loss of one F atom from adsorbed RuOF₄ to the Ru(0001) surface, leaving RuOF₃* and F*, at a NH precoverage of 7.9 per nm², surface cell area 1.02 nm² | RPBE//rev-vdW-DF2 (remark: the barrier may be too high, as the path starts above the reactants' lowest state; the layer rearranges into a higher form than its reference, and a lower one may exist) | energy of the transition state relative to the gas-phase reactant: -1.51 eV | energy of the transition state less that on the clean surface, both relative to the gas: 1.33 eV
bare bixbyite Y2O3(111), reaction Y(acnac)* + Hacnac(g) → Y(acnac)2* + H* (on O) (acnac = 4-iminopent-2-en-2-olate) at a top Y atom (originally bonded to 5 O), 1.94 nm² cell | RPBE//r2SCAN+rVV10 (remark: not checked against measurements; a state may be metastable) | reaction energy of the ligand's uptake: -0.76 eV
Hf(NMe2)4 adsorbed on hydroxylated monoclinic ZrO2(001), with 7.5 bridging OH per nm², coverage 0.93 per nm², reacted: HfC8H26N4 (with H2 from the surface, on O) | ωB97M-V//r2SCAN+rVV10 (remark: not checked against measurements; other products may be lower) | reactive adsorption energy from the gas (negative if exothermic): -3.38 eV
cubic BAs (space group F-43m), interstitial Mn, in the lowest form on its migration path | HSE06 (remark: not checked against measurements) | lowest principal value of the elastic dipole (positive if it expands the crystal) (charge +1, Fermi level at the valence band top): 10.8 eV | middle principal value of the elastic dipole (positive if it expands the crystal) (charge +1, Fermi level at the valence band top): 13.2 eV | highest principal value of the elastic dipole (positive if it expands the crystal) (charge +1, Fermi level at the valence band top): 13.2 eV
beta-Si₃N₄ (space group P6₃/m), Si-on-N antisite defect paired with C incorporated on the N sublattice, charge +1, spin 1/2, on the N site with 3 Si at a mean 1.73 Å and the N site with 3 Si at a mean 1.73 Å, about C1 symmetry, nucleus: Si with 1 C at 1.88 Å and 3 Si at 2.21 to 2.32 Å, part of the defect and with the most spin | PBEsol on HSE06 geometries (remark: this charge is never the stable one) | net spin on the atom (in its Voronoi cell): 0.295 electrons
4H-SiC, Si monovacancy paired with a C-on-Si antisite defect, both defect sites at hexagonal (h) Si positions, net magnetization 1 μB in charge state +1 and 0 μB in charge state 0 | HSE06 (remark: the same atoms are lower as another defect; may be a broken-symmetry spin state; the spin is unsure) | transition level above valence band (+1/0): 0.41 eV | transition level below conduction band (+1/0): 2.73 eV
gaseous NbCl4(NCMe), name: (acetonitrile)tetrachloroniobium | ωB97M-V//ωB97X-D3(BJ) (remark: not checked against measurements) | adiabatic ionization energy: 7.23 eV
surface reaction H₂O(ads) → OH(ads) + H(ads) on Ir(111) precovered with 1.9 ethylcyclopentadienyl groups per nm², surface cell area 1.61 nm² | r2SCAN+rVV10//rev-vdW-DF2 (remark: not checked against measurements) | reaction energy (each species adsorbed separately): 0.20 eV
hydrolytic Si–O scission aided by H₃PO₄(aq) in the Si(CH₃)₂(OH)-OH cluster representing a low-k SiCOH dielectric, 3 extra explicit H2O, [etchant] = 1 M, direct route, no adduct | ωB97M-V/C-PCM//B3LYP-D4 (remark: this method missed its lab check) | Gibbs energy of the reactant complex relative to the separated reactants (25 °C): 3.7 kJ/mol | Gibbs energy of the transition state relative to the separated reactants (Si-O forms, Si-O breaks and H transfer, 25 °C): 86.3 kJ/mol | Gibbs energy of the product complex relative to the separated reactants (25 °C): 11.1 kJ/mol
wurtzite GaN, H interstitial paired with Fe incorporated on the Ga sublattice, spin state with total moment 5 μB for defect charge +1 and 4 μB for defect charge 0, metastable form of the defect at charge 0 | HISS + one-dimensional multiphonon theory with HSE06 coupling (remark: a lower electronic state was found; other routes probably dominate; depends on where the coupling is taken; such values missed their lab check badly, and real capture can be far faster) | direct multiphonon capture cross-section at 300 K (hole capture at charge 0): 2.9e-20 cm²
bare (111) surface of cubic bixbyite In₂O₃, intact adsorbed MoF6, coverage = 0.56/nm2 | r2SCAN on r2SCAN+rVV10 geometries (remark: partly dissociated, with a bond stretched by over 18%; at best metastable, as a reacted form is lower; a bond of the surface opens) | shift of the vacuum level by the adsorbate (relative to the adsorbate-free surface): 0.87 eV
amorphous indium gallium zinc oxide with an atomic ratio of In:Ga:Zn = 1:3:2, O atom (neighbours Ga at 1.83 Å (which has 4 O), Ga at 1.86 Å (4 O), Zn at 1.99 Å (4 O)), quenched, defect-free, sample ID 8 | HSE06 ΔSCF on r2SCAN geometries (remark: not checked against measurements; a learned potential made the glass) | core-level O 1s binding-energy shift (relative to its element's mean in the defect-free film): 0.20 eV
Rh_Si in tetragonal MoSi₂(110) (Mo/Si termination, site depth 4.5 Å) | rev-vdW-DF2 (remark: this method missed its lab check on pure metals) | substitution energy (Rh taken from solid Rh, Si returned to solid Si): 2.46 eV
α-cristobalite SiO₂(101) surface with 4.9 single silanol groups per nm², O atom (in CH3AlClO3; bonded to 2 O) of the adsorbed product of the step O-AlMeCl* + O3 → O-AlCl(CH2-OOOH)* (earlier: AlMe2Cl monomer binds at O-H and loses Me as CH4), coverage = 0.61/nm2 | PBEsol ΔSCF on r2SCAN+rVV10 geometries (remark: its lab check passed, but had no case like this; the product may have lower forms; less sure, as electrons probably drifted into a level that the hole pulls down) | core-level O 1s binding energy (from the vacuum level of the adsorbate-free surface, calibrated to one measured line): 540.99 eV | core-level O 1s binding-energy shift (relative to the substrate's own line): 3.05 eV
amorphous indium gallium zinc oxide with an atomic ratio of In:Ga:Zn = 3:2:1, Ga atom (bonded to 5 O; 2.55 Å from the defect) at an O vacancy holding one H (charge +1; as H on metal; the missing O was bonded to 1 In, 1 Ga and 2 Zn; nearest metals In at 2.0 Å, Zn at 2.1 Å, Zn at 2.3 Å, Ga at 2.5 Å and In at 3.6 Å) | r2SCAN (remark: not checked against measurements; a learned potential made the glass; includes a lasting rearrangement of the glass; without the cell's charged background, about 0.2 eV higher per unit of positive charge; with the core hole its sign may differ) | initial-state Ga 1s binding-energy shift (relative to its element's mean in the defect-free film): 0.62 eV | initial-state Ga 1s binding-energy shift (relative to the same atom without the defect): 0.15 eV
P-4m2 Si₃Ge doped with 1.5×10²¹ cm⁻³ Tl (12.5% of the Ge sites), atomically ordered alloy, neutral dopants on a regular lattice, r2SCAN cell of the dopant-free crystal, SOC off | HSE06 on r2SCAN geometries (remark: not checked against measurements) | Fermi level below the valence band edge (undoped host with as many holes in jellium): 0.434 eV
amorphous indium gallium oxide with an atomic In:Ga ratio of 1:2, O atom (bonded to 2 In and 2 Ga; 3.16 Å from the defect) at an O vacancy holding one H (charge -1; as H on metal; the missing O was bonded to 2 In and 1 Ga; nearest metals In at 1.6 Å, Ga at 1.8 Å, In at 2.5 Å, Ga at 3.1 Å and Ga at 3.3 Å) | r2SCAN (remark: not checked against measurements; a learned potential made the glass; metals trap two of the electrons, and in HSE06 such forms are almost never as stable as charge +1; without the cell's charged background, about 0.2 eV higher per unit of positive charge; with the core hole its sign may differ) | initial-state O 1s binding-energy shift (relative to its element's mean in the defect-free film): -0.16 eV | initial-state O 1s binding-energy shift (relative to the same atom without the defect): -0.12 eV
H2 adsorbed on Mo(110) precovered with 1.7 PhMe per nm², surface cell area 1.75 nm² | rev-vdW-DF2 (remark: the search may have missed a lower arrangement of the layer; a rough estimate, and no saddle) | energy to press the molecule through the layer, relative to the gas: 0.35 eV
aqueous conversion of [Sr(NH2OH)(OH)(H2O)6]⁺ (dodecahedral, singlet, ligand bound by 1 amine N, protonated at O on N) to [Sr(NH2O)(H2O)6]⁺ (capped octahedral, singlet, ligand bound by 1 O on N), balanced by liquid water; ligand, in any protonation state: hydroxylamine | ωB97M-V/SMD//B3LYP-D4 with no outer waters (remark: not checked against measurements) | standard Gibbs energy change at 25 °C: 22.7 kJ/mol
amorphous In-Zn oxide (In:Zn = 1:2), O atom (bonded to 1 In and 3 Zn; 3.34 Å from the defect) at an O vacancy holding two H (charge +2; as one H on metal and a hydroxyl; the missing O was bonded to 2 In and 1 Zn; nearest metals Zn at 1.9 Å, In at 2.0 Å, In at 2.0 Å, In at 3.2 Å and Zn at 3.9 Å) | LAK on r2SCAN geometries (remark: such values missed their lab check; a learned potential made the glass; the sign means little, as η is near 1) | quadrupole coupling C_Q of ¹⁷O: 1.72 MHz
an As vacancy near the interface of Al2O3 on Ga-terminated GaAs(001), 1.7 Å into the GaAs from interface 1, the upper cation-terminated (001) face of GaAs against Al2O3 | HSE06 (remark: one site in one model; the defect moves or rebonds away from this site; includes a wider rearrangement of the stack; a lower state of another sort isn't counted; this method missed its lab check) | transition level above valence band of GaAs (+1/-1): 0.91 eV
near-interfacial V_O in an amorphous ZrO₂/SiO₂ bilayer, both layers amorphous, 4.7 Å deep in amorphous ZrO₂ measured from interface 2, site bonded to 2 Zr atoms, Fermi level at its own VBM, O₂ molecules as reservoir | r2SCAN (remark: one site in one model; includes a wider rearrangement of the stack; not converged with the cell's size; an unsure charge correction; a lower structure may be missing; not checked against measurements) | formation energy (charge +2): -0.84 eV
TaAl3 (space group I4/mmm), D022 structure, in uniaxial strain normal to (110), lateral lattice held | r2SCAN | stiffness of the softest long-wavelength acoustic wave (at 18% tensile strain): 18.0 GPa
gaseous Lu(C8H17N2)3 (C8H17N2 has SMILES CC[N-]C(C)=NC(C)(C)C), from the crystalline phase in P21/c with Z_prim = 4, hypothetical structure borrowing the Gd analogue's packing | rev-vdW-DF2 | dipole moment: 0.44 D | mean Lu-N bond length: 2.302 Å
Si(001)-2×1 with all other surface sites capped by H, band of the antisymmetric Si-C stretch of C bonded to four Si (mixed with the Si-Cl stretch of Cl bonded to Si; the lower in wavenumber of 2 such; one mode per cell) at the reacting site after the step SiH2Cl2(g) → SiH2Cl* + Cl* (at the two atoms of one dimer (bare Si and bare C)), cell area 2.4 nm² | PBEsol (remark: not checked against measurements; the product may have lower forms; rough, from few k-points) | infrared intensity (per cell, summed over both in-plane directions): 220 km/mol
bare β-Mo2N(001), ordered monolayer of the thiol C18H38S (R-SH → RS* + ½ H2, R = octadecyl), 5.54 molecules per nm², 1 per cell | rev-vdW-DF2 (remark: r2SCAN+rVV10's magnetism here may be an artefact) | number of gauche bonds in the tails: 0 per cell | mean number of bonds to the surface: 2 per molecule | mean bond length from the molecule's S to the surface's Mo: 2.52 Å
Si₃N₄ on the polar planes of Al₀.₂₅Ga₀.₇₅N, Si atom (bonded to 3 N at 1.75 to 1.85 Å and 2 Si at 2.28 to 2.48 Å; 1.3 Å from the defect's centre; 4.7 Å into the amorphous Si3N4 from the interface at the N face (000-1) of Al0.25Ga0.75N) at an N vacancy (charge -1; 5.3 Å into the amorphous Si3N4 from the interface at the N face (000-1) of Al0.25Ga0.75N) in a stack | r2SCAN ΔSCF on HSE06 geometries (remark: atoms' shifts narrowly missed their lab check; one small model of the interface; the frozen core made Si's shifts 12% too large in test molecules) | core-level Si 2p binding-energy shift (relative to the mean line inside the amorphous Si3N4 without the defect): -1.95 eV
zinc-blende AlAs (space group F-43m), O on As's site next to Si on Al's site, in its lowest form at each charge | r2SCAN (remark: not checked against measurements) | relaxation volume (charge +1, Fermi level at the valence band top): -23.5 Å³ | relaxation volume (charge +1, Fermi level at the conduction band bottom): -26.7 Å³ | slope of the formation energy with tensile biaxial strain in the (001) plane (charge +1, Fermi level at the valence band top): 117 meV/% | slope of the formation energy with tensile strain under uniaxial stress along [110] (charge +1, Fermi level at the valence band top, minimum over orientations): -2 meV/% | slope of the formation energy with tensile strain under uniaxial stress along [110] (charge +1, Fermi level at the valence band top, maximum over orientations): 117 meV/%
the reaction CH3CH2I* → CH2CH2I* + H* on Rh(111) precovered with 3.0 CH2CHCH2 per nm², 1.01 nm² cell | RPBE//rev-vdW-DF2 (remark: any barrier to entering the layer is left out) | energy of the transition state relative to the gas-phase reactant: 1.96 eV
amorphous gallium zinc oxide with an atomic Ga:Zn ratio of 1:1, O atom (bonded to 2 Ga and 1 Zn at 1.79 to 2.03 Å), quenched, defect-free, sample ID 3 | HSE06 on r2SCAN geometries (remark: such values missed their lab check; a learned potential made the glass) | quadrupole coupling C_Q of ¹⁷O: -4.50 MHz
HCl-mediated In–N bond scission in the InN model cluster In(OH)₂(H₂O)-NH₂ in water, extra explicit H2O: 3, etchant: 1 mol/L, preassociated, pathway: metal binds incoming ligand first | LC-ωPBE-D3(BJ)/SMD//B3LYP-D4 (remark: this method missed its lab check; the change with temperature is unreliable; the metal has fewer neighbors than in many solids, so may react far more easily than its film; the metal may hold too few waters; ωB97M-V's barriers on metals are below measured ones) | log10 of the Eyring rate per bond in s⁻¹ (80 °C, 1 mol/L of preassociated etchant): 5.2
A-type La₂O₃, La monovacancy paired with Hf incorporated on the La sublattice, charge -1, spin 1/2, about C1 symmetry, nucleus: La with 7 O at 2.35 to 2.77 Å, 2.5 Å from the atom with the most spin | DD-PBE0 on HSE06 geometries (remark: this charge is never the stable one; not fully relaxed) | net spin on the atom (in its Voronoi cell): 0.011 electrons